{"formula": "beta-Ga2O3", "sg": "C2/m", "case": "Li on Ga's site next to interstitial H, in its lowest form at each charge", "xc": "HSE06", "remark": "the supercell may bias an open shell's anisotropy; not checked against measurements", "formation energy sensitivity to equibiaxial tensile strain in the (001) plane for the defect with charge 0, ∂E_form/∂ε [meV/%]": -95, "strain derivative of the defect formation energy under uniaxial tension along [100], charge state 0 [meV/%]": -64}
{"formula": "HZO", "sg": "#7", "case": "nitrogen–aluminum defect pair (N(O)–Al(Zr)), ordered alloy, lowest-energy configuration for each charge state", "xc": "HSE06", "remark": "the supercell may bias an open shell's anisotropy; not checked against measurements", "dΔE_f/dε for (001) in-plane biaxial strain (positive in tension), q = +3, ε_F = 0 at the VBM [meV/%]": -75, "formation energy strain slope, uniaxial tension ∥ [100], q = +3, E_F − E_VBM = 0 [meV/%]": -59}